Calculated properties

At the r²SCAN level, the point defect Vac_{Si} (q = 0) (next to 2 C) in Si3C (Cmcm, no. 63) (32-atom cell) (remark: doubtful: the result may have an error that comes from the set-up or the analysis) shows a mean outward relaxation of the nearest neighbours around the defect of 0.425 Å.
According to r²SCAN, the point defect Sb_{P} (q = 0) in InGaPSb (I2_12_12_1, no. 24) (32-atom cell) has a mean outward relaxation of the nearest neighbours around the defect of 0.192 Å and a maximum change in position of a host atom of 0.196 Å.
According to r²SCAN, the point defect Al_{Co} (q = 0) in RuCoAl (F-43m, no. 216) (24-atom cell) has a mean outward relaxation of the nearest neighbours around the defect of 0.073 Å and a maximum change in position of a host atom of 0.073 Å.
At the HSE06 level, a neutral Te-on-Se antisite (site 1 of 2) in Zn6S3Se2Te (Cm) (36-atom cell) shows a mean outward relaxation of the nearest neighbours around the defect of 0.128 Å and a maximum change in position of a host atom of 0.132 Å.
At the HSE06 level, the point defect Vac_{O} (q = 0) (site 3 of 3) in Sr2MnGe2O7 (P-42_1m, no. 113) (48-atom cell) shows a mean outward relaxation of the nearest neighbours around the defect of -0.260 Å and a maximum change in position of a host atom of 0.332 Å.
According to r²SCAN, the point defect Vac_{N} (q = 0) in ZrWN (P4/nmm, no. 129) (24-atom cell) has a mean outward relaxation of the nearest neighbours around the defect of -0.181 Å and a maximum change in position of a host atom of 0.464 Å.
At the GGA-PBEsol level, the point defect Si_{Sn} (q = 0) (site 1 of 2) in ordered Sn0.375Si0.625 (P-4m2, no. 115) (32-atom cell) shows a mean outward relaxation of the nearest neighbours around the defect of -0.173 Å and a maximum change in position of a host atom of 0.184 Å.
At the HSE06 level, the point defect Vac_{Cl} (q = 0) (4-fold site) in RbBeCl3 (C2/m, no. 12) (30-atom cell) shows a mean outward relaxation of the nearest neighbours around the defect of -0.134 Å and a maximum change in position of a host atom of 0.198 Å.
At the r²SCAN level, a neutral S vacancy in FeCo2S4 (I41/amd) (28-atom cell) shows a mean outward relaxation of the nearest neighbours around the defect of -0.105 Å and a maximum change in position of a host atom of 0.372 Å.
At the r²SCAN level, the point defect Vac_{Zr} (q = 0) (site 2 of 2) in Zr2Ti2NbN5 (R3m, no. 160) (40-atom cell) shows a mean outward relaxation of the nearest neighbours around the defect of 0.061 Å.
According to r²SCAN, the point defect Vac_{Ti} (q = 0) (site 1 of 2) in Ti3NbRu3Co (Amm2, no. 38) (32-atom cell) has a mean outward relaxation of the nearest neighbours around the defect of 0.044 Å and a maximum change in position of a host atom of 0.127 Å.
At the r²SCAN level, a neutral Sc vacancy (site 4 of 4) in Sc6CoAg2 (Amm2) (27-atom cell) (remark: doubtful: the result may have an error that comes from the set-up or the analysis) shows a mean outward relaxation of the nearest neighbours around the defect of -0.337 Å.
According to r²SCAN, the point defect Vac_{N} (q = 0) (site 2 of 5) in InAl5N5P (Cm, no. 8) (36-atom cell) has a mean outward relaxation of the nearest neighbours around the defect of 0.053 Å and a maximum change in position of a host atom of 0.094 Å.
At the GGA-PBEsol level, the point defect Vac_{Co} (q = 0) in FeCoPt2 (Cm, no. 8) (36-atom cell) shows a mean outward relaxation of the nearest neighbours around the defect of -0.012 Å and a maximum change in position of a host atom of 0.057 Å.
According to r²SCAN, the point defect Sb_{Ga} (q = 0) (next to 2 P and 2 Sb) in In3Ga3P2Sb4 (Cm, no. 8) (36-atom cell) has a mean outward relaxation of the nearest neighbours around the defect of 0.204 Å and a maximum change in position of a host atom of 0.332 Å.
At the r2SCAN+rVV10 level, a neutral S vacancy (site 3 of 4) in ZrTaMo2S8 (P-6m2) (36-atom cell) shows a mean outward relaxation of the nearest neighbours around the defect of 0.054 Å.
At the r²SCAN level, the point defect Ga_{N} (q = 0) in ordered Sc3.5Ga1.5N (Cmmm, no. 65) (24-atom cell) shows a mean outward relaxation of the nearest neighbours around the defect of 0.035 Å and a maximum change in position of a host atom of 0.641 Å.
At the r²SCAN level, the point defect Va_{Ge} (q = 0) in V6GeSb (Pm-3, no. 200) (32-atom cell) shows a mean outward relaxation of the nearest neighbours around the defect of 0.024 Å and a maximum change in position of a host atom of 0.025 Å.
At the r²SCAN level, the point defect Vac_{Ga} (q = 0) in Sc2AgGa (P4/mmm, no. 123) (32-atom cell) shows a mean outward relaxation of the nearest neighbours around the defect of -0.042 Å and a maximum change in position of a host atom of 0.054 Å.
According to r²SCAN, the point defect Vac_{Ni} (q = 0) (site 2 of 4) in Ir3Ni7 (C2/m, no. 12) (30-atom cell) has a mean outward relaxation of the nearest neighbours around the defect of -0.029 Å and a maximum change in position of a host atom of 0.048 Å.
According to r²SCAN, a neutral Ag-on-Al antisite (site 1 of 2) in Ag2Al (P-62m) (27-atom cell) has a mean outward relaxation of the nearest neighbours around the defect of 0.033 Å and a maximum change in position of a host atom of 0.070 Å.
According to r²SCAN, a neutral Y vacancy (site 1 of 2) in Y3AgGa12 (P4/mmm) (32-atom cell) has a mean outward relaxation of the nearest neighbours around the defect of -0.118 Å and a maximum change in position of a host atom of 0.497 Å.
According to HSE06, the point defect Vac_{Tl} (q = 0) in Na2AgTlF6 (R3, no. 146) (40-atom cell) has a mean outward relaxation of the nearest neighbours around the defect of 0.327 Å and a maximum change in position of a host atom of 0.564 Å.
At the r²SCAN level, the point defect N_{B} (q = 0) in CsBC4N4 (I4_1/a, no. 88) (40-atom cell) shows a mean outward relaxation of the nearest neighbours around the defect of 0.072 Å and a maximum change in position of a host atom of 1.002 Å.